{"compound": "Li2PdGa", "space_group": "F-43m", "method": "r2SCAN meta-GGA", "interband ε2 (0.5 eV)": 31, "interband ε2 (0.75 eV)": 36, "interband ε2 (1 eV)": 28, "interband ε2 (1.25 eV)": 14, "interband ε2 (1.5 eV)": 6.1, "interband ε2 (2 eV)": 2.9}
{"compound": "CaAl", "space_group": "I4/mmm", "method": "r2SCAN meta-GGA", "interband ε2 (3 eV)": 8.0, "interband ε2 (5 eV)": 4.6}
{"compound": "HoRhSn", "space_group": "P-62m", "method": "r2SCAN meta-GGA", "interband ε2 (0.5 eV)": 39, "interband ε2 (0.75 eV)": 24, "interband ε2 (1 eV)": 17, "interband ε2 (1.25 eV)": 16, "interband ε2 (1.5 eV)": 18, "interband ε2 (2 eV)": 15}
{"compound": "TaVC2", "space_group": "R-3m", "method": "r2SCAN meta-GGA", "interband ε2 (3 eV)": 13, "interband ε2 (5 eV)": 12}
{"compound": "Ta2CN", "space_group": "P4/mmm", "method": "r2SCAN meta-GGA", "interband ε2 (3 eV)": 3.7, "interband ε2 (5 eV)": 8.0}
{"compound": "Ti5Ga2As", "space_group": "Amm2", "method": "r2SCAN meta-GGA", "interband ε2 (3 eV)": 12, "interband ε2 (5 eV)": 9.0}
{"compound": "RhSn2", "space_group": "I4/mcm", "method": "r2SCAN meta-GGA", "interband ε2 (3 eV)": 15, "interband ε2 (5 eV)": 13}
{"compound": "La2ScRh4Ga3", "space_group": "P-4m2", "method": "r2SCAN meta-GGA", "interband ε2 (3 eV)": 16, "interband ε2 (5 eV)": 7.5}
{"compound": "Sc3Ni4Al2", "space_group": "C2/m", "method": "r2SCAN meta-GGA", "interband ε2 (0.5 eV)": 82, "interband ε2 (0.75 eV)": 38, "interband ε2 (1 eV)": 27, "interband ε2 (1.25 eV)": 21, "interband ε2 (1.5 eV)": 19, "interband ε2 (2 eV)": 18}
{"compound": "Mg2Pt9Bi", "space_group": "P4/mmm", "method": "r2SCAN meta-GGA", "interband ε2 (0.5 eV)": 74, "interband ε2 (0.75 eV)": 34, "interband ε2 (1 eV)": 34, "interband ε2 (1.25 eV)": 41, "interband ε2 (1.5 eV)": 41, "interband ε2 (2 eV)": 36}
{"compound": "Ba2SrPd4Sn3", "space_group": "P-4m2", "method": "r2SCAN meta-GGA", "interband ε2 (0.5 eV)": 74, "interband ε2 (0.75 eV)": 36, "interband ε2 (1 eV)": 25, "interband ε2 (1.25 eV)": 20, "interband ε2 (1.5 eV)": 17, "interband ε2 (2 eV)": 8.8}
{"compound": "Zr12AgIn3", "space_group": "P4/mmm", "method": "r2SCAN meta-GGA", "interband ε2 (3 eV)": 14, "interband ε2 (5 eV)": 5.9}
{"compound": "YCuGa3", "space_group": "I4mm", "method": "r2SCAN meta-GGA", "interband ε2 (0.5 eV)": 33, "interband ε2 (0.75 eV)": 41, "interband ε2 (1 eV)": 45, "interband ε2 (1.25 eV)": 28, "interband ε2 (1.5 eV)": 29, "interband ε2 (2 eV)": 37}
{"compound": "Sc2NiS", "space_group": "Cmcm", "method": "r2SCAN meta-GGA", "interband ε2 (3 eV)": 9.4, "interband ε2 (5 eV)": 5.9}
{"compound": "BaCa2Cu2Ge2", "space_group": "R-3m", "method": "r2SCAN meta-GGA", "interband ε2 (0.5 eV)": 5.5, "interband ε2 (0.75 eV)": 7.2, "interband ε2 (1 eV)": 7.5, "interband ε2 (1.25 eV)": 5.3, "interband ε2 (1.5 eV)": 4.7, "interband ε2 (2 eV)": 17}
{"compound": "CaLa3Al8", "space_group": "R3m", "method": "r2SCAN meta-GGA", "interband ε2 (0.5 eV)": 72, "interband ε2 (0.75 eV)": 66, "interband ε2 (1 eV)": 47, "interband ε2 (1.25 eV)": 37, "interband ε2 (1.5 eV)": 36, "interband ε2 (2 eV)": 26}
{"compound": "Ba7Ir12B12", "space_group": "R-3m", "method": "r2SCAN meta-GGA", "interband ε2 (0.5 eV)": 26, "interband ε2 (0.75 eV)": 17, "interband ε2 (1 eV)": 9.8, "interband ε2 (1.25 eV)": 7.8, "interband ε2 (1.5 eV)": 11, "interband ε2 (2 eV)": 13}
{"compound": "Pd2AuGa4", "space_group": "C2/m", "method": "r2SCAN meta-GGA", "interband ε2 (0.5 eV)": 65, "interband ε2 (0.75 eV)": 43, "interband ε2 (1 eV)": 30, "interband ε2 (1.25 eV)": 19, "interband ε2 (1.5 eV)": 15, "interband ε2 (2 eV)": 12}
{"compound": "Co3Pt", "space_group": "Pmm2", "method": "r2SCAN meta-GGA", "interband ε2 (3 eV)": 14, "interband ε2 (5 eV)": 6.4}
{"compound": "Ba2LuO4", "space_group": "I4/mmm", "method": "r2SCAN meta-GGA", "interband ε2 (0.5 eV)": 7.4, "interband ε2 (0.75 eV)": 3.3, "interband ε2 (1 eV)": 4.5, "interband ε2 (1.25 eV)": 2.0, "interband ε2 (1.5 eV)": 6.2, "interband ε2 (2 eV)": 0.48}
{"compound": "Hf4ZrRh5", "space_group": "P4/mmm", "method": "r2SCAN meta-GGA", "interband ε2 (3 eV)": 8.6, "interband ε2 (5 eV)": 13}
{"compound": "BaTaS3", "space_group": "Pnma", "method": "r2SCAN meta-GGA", "interband ε2 (3 eV)": 11, "interband ε2 (5 eV)": 4.4}
{"compound": "Mg3Pt2Sn2", "space_group": "P63/mmc", "method": "r2SCAN meta-GGA", "interband ε2 (0.5 eV)": 51, "interband ε2 (0.75 eV)": 38, "interband ε2 (1 eV)": 31, "interband ε2 (1.25 eV)": 25, "interband ε2 (1.5 eV)": 33, "interband ε2 (2 eV)": 18}
{"compound": "ZrRhSi", "space_group": "P21/m", "method": "r2SCAN meta-GGA", "interband ε2 (0.5 eV)": 43, "interband ε2 (0.75 eV)": 32, "interband ε2 (1 eV)": 24, "interband ε2 (1.25 eV)": 21, "interband ε2 (1.5 eV)": 23, "interband ε2 (2 eV)": 23}